Calculated properties

Ca3Bi2O (space group No. 63) by r2SCAN+rVV10 -> rigidity modulus 26 GPa, Young's modulus 66 GPa
LiSbO3 (space group No. 52) by HSE06, of the electrons alone, at long wavelengths -> optical birefringence 0.123, optical index n 1.845